monoclinic C2H6N4NaO4P [C2/c, #15]
functional: r²SCAN+rVV10
mean Bader basin volume (Na): 8.0 Å³
mean Bader basin volume (C): 4.2 Å³
mean Bader basin volume (P): 3.2 Å³
mean Bader basin volume (O): 17.2 Å³
mean Bader basin volume (N): 15.7 Å³
mean Bader basin volume (H): 3.1 Å³

orthorhombic CsCuRhF6 [Imma, #74]
functional: r²SCAN+U
quadrupole coupling size (Cu): 155 MHz
highest NQR line (Cu): 77.3 MHz
field gradient Vzz (Rh): 7.09 ×10²¹ V/m²
field gradient's asymmetry (Rh): 0.04

monoclinic Cu2Ag3In4 [C2/m, #12]
functional: DFT (r2SCAN)
states at the Fermi level: 0.29 per eV per atom

orthorhombic K2CuVS4 [Fddd, #70]
functional: r²SCAN+rVV10
electron mass (along a): 1.8 m_e
electron mass (along b): 2.4 m_e
electron mass (along c): 16 m_e

monoclinic RaCoTeO6 [C2, #5]
functional: r²SCAN+U shifted to the HSE06 gap
refractive index at 589 nm (at 13° from c): 2.06
refractive index at 589 nm (at 13° from a): 2.21
refractive index at 589 nm (along b): 2.25

CoNi3Rh3 [P63/m]
functional: DFT (r2SCAN)
states at the Fermi level: 0.92 per eV per atom

cubic Ag3(SeO4)F [P-43m, #215]
functional: DFT (r2SCAN)
r2SCAN gap without the coupling: 0.67 eV

cubic MgNbNiIr [F-43m, #216], Mössbauer hyperfine parameters of 193Ir
functional: DFT (r2SCAN)
isomer shift against Ir metal (Ir): 1.73 mm/s

ZnGa4Al4 [I4/mmm]
functional: DFT (r2SCAN)
density: 5.07 g/cm³

orthorhombic Sc3Rh2Si3 [Cmcm, #63]
functional: DFT (r2SCAN)
energy of formation: -1.1 eV/atom

tetragonal AgAu2SnTe4 [I-42m, #121]
functional: r²SCAN+rVV10
states at the Fermi level per eV per atom of its element (Ag 4d): 0.15
states at the Fermi level per eV per atom of its element (Au 5d): 0.32
states at the Fermi level per eV per atom of its element (Sn 5s): 0.014
states at the Fermi level per eV per atom of its element (Sn 5p): 0.068
states at the Fermi level per eV per atom of its element (Te 5s): 0.007
states at the Fermi level per eV per atom of its element (Te 5p): 0.62

K5NaO2Se [P4/mmm]
functional: DFT (r2SCAN)
r2SCAN gap without the coupling: 1.14 eV